First-principles data

Ti(CH3)Cl3* → Ti(CH3)Cl2* + Cl* on the Si/Ti-terminated C54-TiSi2(131) surface (lattice parameters a < b < c) by rev-vdW-DF2 (remark: the barrier may be too low, as DFT didn't follow the whole path; it probably has a faster way to split) -> Ti-Cl separation at the saddle point for the dissociating bond 3.69 angstrom, absolute value of the transition-state imaginary frequency, frozen slab 25 1/cm, total net Bader charge of the adsorbed species in the TS geometry -0.81 e, zero-point energy correction to the forward activation energy -0.02 eV
Ti replacing Sc at the coincidence-site interface joining the (111) face of Al3Sc to the Si-terminated (111) face of 3C-SiC, most stable site, solute coverage 1 atom per 1.16 nm², 4:13 coincidence cell, 13.9° rotation, SiC strained 4.1% and 4.1% by r²SCAN (remark: an idealized interface, with no sites tried inside the SiC) -> shortest Ti-Al distance from the solute 2.67 angstrom, shortest Ti-Si distance from the solute 2.67 angstrom, Bader charge on the Ti solute atom 0.91 e, Hirshfeld magnetic moment of the titanium solute 0.00 μB, Voronoi cell volume of the Ti solute 15.8 Å^3
zinc-blende indium phosphide, In-site Cr, ground-state structure at each charge state q by r²SCAN -> lowest principal value of the defect elastic dipole, q = -1, Fermi energy at the valence-band maximum (expansion positive) -6.9 eV, intermediate principal value of the force dipole tensor (elastic dipole, positive for dilation of the crystal) in the -1 charge state, EF at the valence band top -2.7 eV, maximum eigenvalue of the elastic dipole tensor Pij for q = -1 and EF = E_VBM (positive = expansive) -2.7 eV
hydrogen migration along a Σ5 [001](210) symmetric tilt grain boundary of bcc-Mo by RPBE (remark: the same calculation in r2SCAN missed its lab check) -> excess energy of H on a substitutional site over the most favorable H configuration there 0.52 eV, ΔE(H_i) relative to the most stable H state there 0.00 eV
β-Si3N4 (P63/m), Ti on Si's site next to interstitial H, net spin 1 μB at charge 0 and 0 μB at charge -1, in a metastable form at charge -1 by HSE06 (remark: a lower electronic state was found) -> offset ΔQ of the potential energy curve minima for charge states 0 and -1 1.97 amu^½ Å, maximum atomic displacement between charge states 0 and -1 0.19 angstrom
post-reaction complex of the ligand exchange GaF3 + SiH2I2 → GaF2I + SiH2FI in the gas phase, total electron spin 0 by r²SCAN-D4//ωB97X-D3(BJ) (remark: not checked against measurements) -> ΔH_298 with respect to the isolated reactants -160.8 kJ/mol
glassy Al3O3N, reaction Al-O + H2 → Al-H + H-O of one molecule with one Al-O bond, one representative 1.84 Å bond, attacked Al coordinated by 3 O and 1 N, leaving O by 3 Al at 112° and 141° to that bond by r²SCAN on r²SCAN+rVV10 geometries (remark: the same calculation in r2SCAN+rVV10 missed its lab check on reaction energies; a learned potential made the glass; other bonds change too; the search is unsure in glasses with a metal; the molecule falls apart with no barrier) -> net reaction energy E_rxn (reference: molecule in vacuum and empty glass matrix, negative values favorable) 2.03 eV
H_i in amorphous InGaZnO4 with a low mass density of 4.75 g/cm³, 168-atom supercell, sample 8 by r²SCAN + transition-state theory (remark: a learned potential made the glass; not checked against measurements) -> ratio of proton to deuteron diffusivity at 100 °C 2.0, ratio of proton to deuteron diffusivity at 200 °C 1.6, ratio of proton to deuteron diffusivity at 300 °C 1.5, ratio of proton to deuteron diffusivity at 400 °C 1.4